AuCd₃ [No. 185], r2SCAN-relaxed structure; PBEsol; ballistic conductance per area (across the (0001) plane): 0.420 ×10¹⁵ S/m²; ballistic conductance per area (across the (10-10) plane): 0.481 ×10¹⁵ S/m²; ballistic conductance per area (across the (11-20) plane): 0.496 ×10¹⁵ S/m²; ballistic conductance per area (across the (10-11) plane): 0.482 ×10¹⁵ S/m²
bare α-Al2O3(0001), C atom (bonded to H and 2 C; one of 4 alike) of intact adsorbed benzotriazole, coverage 0.73 per nm²; HSE06 ΔSCF on r²SCAN+rVV10 geometries (remark: not checked against measurements; less sure, as electrons probably drifted into a level that the hole pulls down); core-level C 1s binding-energy shift (relative to C bonded to H and 2 C in gaseous benzotriazole, 1.38 and 1.41 Å from its heavy neighbours): -0.38 eV
CpH adsorbed on Si-terminated tetragonal MoSi2(112); detailed balance with unit sticking on rev-vdW-DF2 (remark: this method missed its lab check on binding energies); log10 of the desorption rate constant in s⁻¹ (200 °C): -0.4; log10 of the desorption rate constant in s⁻¹ (300 °C): 2.9; log10 of the desorption rate constant in s⁻¹ (400 °C): 5.1
clean (110) facet of W, reaction Hf(OtBu)4 → C16H35HfO4* + H* (by C-H scission; Hf(OtBu)4 = tetrakis(tert-butoxo)hafnium) at a full inhibitor layer of trimethoxy(propyl)silane (bound by Si(nPr)(OMe)3 → SiC5H13O2* + CH2O* + ½ H2; 2.0 per nm²), lateral cell area: 1.48 nm²; optB88-vdW//r²SCAN+rVV10 (remark: not checked against measurements; an unconfirmed saddle; the inhibitors move aside, over an unknown barrier); transition-state energy (relative to the separated reactants): 0.64 eV; activation barrier (from the adsorbed state): 2.06 eV; shift of the transition-state energy by the inhibitor (inhibited less uninhibited surface, each at its best site): 3.00 eV